Q: What does HSE06 give for tetragonal AgIr7 in P4/mmm?
A: The lowest zone-center optical phonon frequency (negative if imaginary) is 53.08 cm⁻¹.

Task: estimate the PET-MAD-S 1.6 (machine-learned potential) result for monoclinic Ta2W2Ru in C2/m.
Answer: lowest zone-center optical phonon frequency (negative if imaginary) 106.9 cm⁻¹